DFT results

## strontium arsenide (space group No. 71)
PET-OMat-S (machine-learned potential) results
softest optical mode frequency at q = 0 (negative if unstable): 71.95 cm^-1

## nickeline (nickel arsenide), +0.75% equibiaxial strain in (0001)
LDA results
softest optical mode frequency at q = 0 (negative if unstable): 108.7 cm^-1

## BaCaSc4O8 (barium calcium scandium oxide) (space group No. 216)
rigid-ion Morse (force field) results
softest optical mode frequency at q = 0 (negative if unstable): 124.3 cm^-1

## Ta2Ir5RuGe4 (tantalum iridium ruthenium germanide) (space group No. 139)
PBEsol results
softest optical mode frequency at q = 0 (negative if unstable): 69.26 cm^-1

## intermetallic Ta2CrZn (space group No. 123)
PBEsol results
softest optical mode frequency at q = 0 (negative if unstable): 93.77 cm^-1

## Hf2ZrSiS8 (space group No. 111)
PBEsol results
softest optical mode frequency at q = 0 (negative if unstable): 47.88 cm^-1
reflectance R at λ = 589 nm: 38.69 %
RI at 589 nm: 4.196
imaginary refractive index (589 nm): 0.614
RI at 193 nm: 1.712
imaginary refractive index (193 nm): 2.222

## CdHg3BeTe5 (cadmium mercury beryllium telluride) (space group No. 160)
MACE-MPA-0+D3(BJ) (machine-learned potential) results
softest optical mode frequency at q = 0 (negative if unstable): 16.45 cm^-1

## InGaNAs (space group No. 6)
PET-MAD-S 1.6 (machine-learned potential) results
softest optical mode frequency at q = 0 (negative if unstable): 50.15 cm^-1

## NbCo3 (space group R-3m)
MACE-MPA-0 (machine-learned potential) results
softest optical mode frequency at q = 0 (negative if unstable): 96.56 cm^-1

## intermetallic Fe3GaIn2 (space group No. 123)
LDA results
remark: doubtful: it relaxed to a cell whose proportions differ from the given one's by over 8%
softest optical mode frequency at q = 0 (negative if unstable): 101.0 cm^-1

## CoNi2Ge4 (cobalt nickel germanide) (space group No. 166)
PET-OMat-S (machine-learned potential) results
softest optical mode frequency at q = 0 (negative if unstable): 99.67 cm^-1

## intermetallic Fe4Pt3Mn (space group No. 12)
PET-OMat-S (machine-learned potential) results
softest optical mode frequency at q = 0 (negative if unstable): 85.59 cm^-1

## intermetallic AgCuIn4 (space group No. 12)
PET-OMat-S (machine-learned potential) results
softest optical mode frequency at q = 0 (negative if unstable): 30.85 cm^-1

## intermetallic Mo3W3Sn2 (space group No. 148)
PBEsol results
softest optical mode frequency at q = 0 (negative if unstable): 90.50 cm^-1

## CsTlSe (cesium thallium selenide) (space group No. 129)
SevenNet-0 (machine-learned potential) results
remark: doubtful: it relaxed to a cell whose proportions differ from the given one's by over 8%
softest optical mode frequency at q = 0 (negative if unstable): 29.79 cm^-1

## IrCo2Ni2 (space group C2/m)
PET-OMat-S (machine-learned potential) results
softest optical mode frequency at q = 0 (negative if unstable): 128.2 cm^-1

## CrMoSi2C4 (space group No. 156)
PET-OMat-S (machine-learned potential) results
softest optical mode frequency at q = 0 (negative if unstable): 49.34 cm^-1

## L12 Cu3Ag
EAM (force field) results
softest optical mode frequency at q = 0 (negative if unstable): 118.2 cm^-1

## HfTiCo2Ge4 (space group P4mm)
MACE-MPA-0 (machine-learned potential) results
softest optical mode frequency at q = 0 (negative if unstable): 69.07 cm^-1

## Al2Ga2STe5 (space group No. 8)
SevenNet-l3i5 (machine-learned potential) results
softest optical mode frequency at q = 0 (negative if unstable): 19.91 cm^-1

## Zn3Mn3Se2Te4 (space group No. 156)
SevenNet-0 (machine-learned potential) results
softest optical mode frequency at q = 0 (negative if unstable): 21.16 cm^-1

## intermetallic Pd3In2 (space group No. 70)
SevenNet-l3i5 (machine-learned potential) results
softest optical mode frequency at q = 0 (negative if unstable): -47.30 cm^-1

## Hg5MgSe5Te (space group No. 25)
PET-OMAD-S (machine-learned potential) results
softest optical mode frequency at q = 0 (negative if unstable): 13.25 cm^-1

## intermetallic PdNi2Cd (space group No. 123)
PBEsol results
softest optical mode frequency at q = 0 (negative if unstable): 120.5 cm^-1

## In3Ga3N5As (space group No. 156)
SevenNet-0 (machine-learned potential) results
softest optical mode frequency at q = 0 (negative if unstable): 34.16 cm^-1

## intermetallic Nb8Ti3AlMo4 (space group No. 221)
MACE-MPA-0 (machine-learned potential) results
softest optical mode frequency at q = 0 (negative if unstable): 113.8 cm^-1

## intermetallic Ti2PdAg (space group No. 225)
PBEsol results
softest optical mode frequency at q = 0 (negative if unstable): 65.74 cm^-1

## CrCu3 (space group Pm-3m)
BEEF-vdW results
remark: not the ground state
softest optical mode frequency at q = 0 (negative if unstable): 149.7 cm^-1

## ZrNbPt12Sb2 (space group I4/mmm)
PBEsol results
softest optical mode frequency at q = 0 (negative if unstable): 51.52 cm^-1

## CBrN (space group No. 107), at p = 4 GPa
PET-OMAD-S+D3(BJ) (machine-learned potential) results
softest optical mode frequency at q = 0 (negative if unstable): 188.5 cm^-1

## TaSiC2 (space group No. 115), using the TiSiC2 cell parameters
r2SCAN results
softest optical mode frequency at q = 0 (negative if unstable): 193.1 cm^-1

## GeSeS (space group No. 127)
PBEsol results
softest optical mode frequency at q = 0 (negative if unstable): -73.78 cm^-1